First-principles data

Within DFT-PBEsol, polar orthorhombic (Pca21) ZrO2 with Sr on 6.25% of the cation sites and compensating vacancies on 3.12% of the O sites, with the dopants filling adjacent cation planes in turn, normal to the polar phase's b axis (stress-free, Zr30Sr2O62 cell, single domain, axis 1 the long one and 3 along the polarization as counted from fluorite) (remark: not checked against measurements) is found to have an elastic constant C11 of 314 GPa, an elastic constant C22 of 332 GPa, an elastic constant C33 of 346 GPa, an elastic constant C23 of 118 GPa, an elastic constant C13 of 103 GPa and an elastic constant C12 of 127 GPa.

Interstitial O in Ru (space group P63/mmc) (under 1 bar each of H2O and H2, if no compound forms) was studied in PBEsol on rescaled r²SCAN geometries (remark: the same calculation in r2SCAN missed its lab check on heats of solution), where its log10 of the solubility in O atoms per host atom (100 °C) equals -52.6, its log10 of the solubility in O atoms per host atom (400 °C) equals -30.2 and its log10 of the solubility in O atoms per host atom (800 °C) equals -19.6.

Within ωB97M-V with measured sublimation enthalpies, the reaction Ir(EtCp)(chd)(g) + 13 NH3(g) → Ir(s) + 13 HCN(g) + 43/2 H2(g) (chd: 1,3-cyclohexadiene) (remark: this method missed its lab check) is found to have a reaction enthalpy at 298 K of 23.70 eV.

Within ωB97M-V//ωB97X-D3(BJ), the homogeneous gas reaction in which SiCl4 and AlH3 swap ligands to yield SiHCl3 and AlH2Cl (remark: not checked against measurements) is found to have a reaction enthalpy at 298 K of -75.0 kJ/mol, a Gibbs energy of reaction at 100 °C and 1 bar of -85.7 kJ/mol, a Gibbs energy of reaction at 200 °C and 1 bar of -88.5 kJ/mol, a Gibbs energy of reaction at 300 °C and 1 bar of -91.3 kJ/mol and a Gibbs energy of reaction at 400 °C and 1 bar of -94.0 kJ/mol.

Within r²SCAN-D4//ωB97X-D3(BJ), the gas-phase DEA reaction RuH3 + e⁻ → RuH2⁻ + H (remark: not checked against measurements) is found to have a thermochemical threshold energy at 0 K of 1.77 eV.

hydrogen interstitial (H_i) in a-InGaZnO4 quenched at a rate of 270 K/ps (168-atom sample no. 4, Fermi level at the conduction band minimum, against ½H2) was studied in hybrid DFT (HSE06) (remark: a learned potential made the glass; not checked against measurements; includes a lasting rearrangement of the glass), where its formation energy at the most stable site (charge -1, as a hydroxyl beside two trapped electrons) equals -0.58 eV.

gas-phase CHFCl fragmenting into CHCl and atomic fluorine was studied in B2GP-PLYP-D3(BJ)//ωB97X-D3(BJ) (remark: not checked against measurements; a ground state's spin is unsure), where its bond dissociation energy at 0 K equals 4.87 eV.

Within r²SCAN+rVV10, one triplet O2 molecule in amorphous phosphosilicate with a 1:8 phosphorus-to-silicon atom ratio (represented by Si32P4O74) (at one cell's bottleneck, in a ring of 6 Si, 1 P and 7 O atoms, centred 1.99 Å from the nearest atom of the undisturbed glass, closest contact O to O 2.48 Å) (remark: the glass is a bond-switching model; the search can miss sites where the gas takes an electron or reacts) is found to have a length of the hop over the barrier of 5.8 Å, a largest net move of an atom of the glass in the hop over the barrier of 0.2 Å, a barrier of that single hop from its shallower side (at coarser settings) of 0.85 eV and a barrier of that single hop from its deeper side (at coarser settings) of 1.06 eV.

Co at the B position (Co_B) in c-boron nitride (charge -1, 3 unpaired electrons, no free-carrier scattering, 1e20 defects/cm³) was studied in HSE06 (partly with r²SCAN force constants) + T-matrix and Boltzmann transport (remark: the same calculation in r2SCAN missed its lab check on dopants that give free carriers; the defect's scattering is probably a little low; leaves out scattering by the defect's spin or reorientation), where its reduction of the lattice thermal conductivity at 300 K equals 59 % and its added thermal resistivity at 300 K equals 1.6 m K/kW.

Within DFT (LDA), parallel-aligned bilayer H-MoTe2 during the sliding transition from AbA-BcB to AbA-CaC (under a vertical pressure of 8 GPa, sites lettered from the bottom, anions in capitals) (remark: the same calculation in r2SCAN+rVV10 missed its lab check) is found to have a width of a shear domain wall (Frenkel-Kontorova model) of 1.54 nm.

gaseous WO(NMe2) (name: (dimethylamido)oxotungsten) was studied in ωB97X-D3(BJ), where its Hirshfeld charge on the W atom equals 0.43 e, its Hirshfeld charge on the O atom equals -0.38 e, its Hirshfeld charge on the dimethylamido ligand equals -0.05 e, its Hirshfeld spin population on the W atom equals 2.87, its Hirshfeld spin population on the O atom equals 0.03 and its Hirshfeld spin population on the dimethylamido ligand equals 0.10.

Within r²SCAN on r²SCAN+rVV10 geometries, a surface Ti atom (bonded to 5 N, and to F of the adsorbate; 0.2 Å above the adsorbate-free surface's top heavy atom) beside the adsorbed product of the step MoF6 → MoF5* + F* on bare TiN(100) (coverage 0.86 per nm²) (remark: the program warned about the relaxation's electronic state; may be in another magnetic state; the product may have lower forms; may include a change of magnetic state) is found to have a Bader charge of Ti (with the core hole, counting its charge) of 1.64 e and a local spin moment of Ti (with the core hole) of 1.72 μB.

Within RPBE, gold grain boundary diffusion in fcc copper at the Σ9 (221)[1-10] symmetric tilt GB (remark: the same calculation in r2SCAN missed its lab check) is found to have an energy of the substitutional Au above the most stable state of Au there of 0.00 eV, an energy of the pair of substitutional Au and a vacancy on Cu sites above the most stable state of Au there of 0.19 eV and an energy of the Au interstitial or interstitialcy above the most stable state of Au there of 0.81 eV.

an adlayer of iPr-dad on Co/Si-terminated CoSi(100) (1.56 nm² cell, iPr-dad: 1,4-diisopropyl-1,4-diazabutadiene) was studied in rev-vdW-DF2 (remark: a forced packing, past saturation), where its work function (3.2 per nm²) equals 3.21 eV and its mean Bader charge per adsorbate (3.2 per nm²) equals -0.59 e.

Within r²SCAN with spin–orbit coupling + Boltzmann transport with a constant mean free path, CoIn3 (space group P42/mnm) (r2SCAN structure) (remark: not checked against measurements) is found to have a transverse orbital magnetoresistance Δρ/ρ (averaged over three axes, with field times mean free path at 100 T nm) of 2.7 %, a transverse orbital magnetoresistance Δρ/ρ (averaged over three axes, with field times mean free path at 1000 T nm) of 85 %, a longitudinal orbital magnetoresistance Δρ/ρ (averaged over three axes, with field times mean free path at 100 T nm) of 1.8 % and a longitudinal orbital magnetoresistance Δρ/ρ (averaged over three axes, with field times mean free path at 1000 T nm) of 38 %.

Within B2GP-PLYP-D3(BJ)//ωB97X-D3(BJ), the gas-phase dissociation Ga(NMe3) → Ga + NMe3 (remark: not checked against measurements) is found to have a bond dissociation energy at 0 K of 0.57 eV.